PBEsol predicts that LaTiSi (P4/nmm) has a mean density of states in a window of roughly ±0.2 eV centred on EF of 1.236 states/eV per atom, a C11 of 102.9 GPa, a C12 of 58.06 GPa, a C13 of 51.02 GPa, a C33 of 104.4 GPa and a C44 of -12.16 GPa. PBEsol gives rhombohedral Ti4WMo3C4 (R3m, no. 160) a ΔEf of -0.45 eV per atom. r²SCAN predicts that monoclinic CaAsN (P21/m, no. 11) has an incompressibility of 67 GPa. PBEsol predicts that orthorhombic Cd2HgS2Te (Imm2, no. 44) (-1.5% biaxial strain parallel to (010)) has a cell volume per atom of 27.3 Å³ per atom.